{"formula": "Sr2InSi", "sg": "Amm2, orthorhombic", "xc": "MS2", "heat of formation [eV/atom]": -0.42}
{"formula": "Ba2LaTaO6", "sg": "R-3, rhombohedral", "case": "ε_biax = -1% in the (0001) plane", "xc": "r2SCAN+D3(BJ)-ATM", "remark": "without LO-TO splitting", "highest-frequency Γ mode without LO–TO splitting [1/cm]": 802}